Computed values

Calculations on the reaction acac* + N2H4* → Hacac* + NH2NH* on Mo(111) (Hacac: acetylacetone (enol), acac: acetylacetonate) with optB88-vdW//rev-vdW-DF2 (remark: the same calculation in rev-vdW-DF2 missed its lab check) yield an activation barrier from the separately adsorbed reactants of 0.59 eV. Calculations on the reaction CH3NC(CH3)NCH* + O* → CH3NC(CH3)NC* + OH* on Ru(0001) with RPBE//rev-vdW-DF2 yield an activation barrier from the separately adsorbed reactants of 1.71 eV. Calculations on the surface reaction NH₃* + Cl* ⟶ NH₂* + HCl* on the W(110) slab with rev-vdW-DF2 (remark: this method missed its lab check; only an estimate, as no saddle converged) yield an activation barrier from the separately adsorbed reactants of 1.76 eV. With rev-vdW-DF2, we obtain for Ni(TMEDA)Cl₂* conversion to Ni(TMEDA)Cl* by reaction with Al(C₂H₅)₃* (by-product Al(C₂H₅)₃Cl*) on the Al/Ni-terminated NiAl(110) slab (tmeda: tetramethylethylenediamine) (remark: this method missed its lab check; only an estimate, as no saddle converged; further bonds break past the saddle) an activation barrier from the separately adsorbed reactants of 0.47 eV.